DFT results

| Compound | Functional | Shortest C–Mo bond length between adsorbate and surface [Å] | Shortest N–Mo bond length between adsorbate and surface [Å] | C–H bond length in the adsorbate [Å] | C–N bond length in the adsorbate [Å] | N–H bond length in the adsorbate [Å] |
|---|---|---|---|---|---|---|
| CHNH on Mo(110) | rev-vdW-DF2 | 2.16 | 2.17 | 1.10 | 1.41 | 1.03 |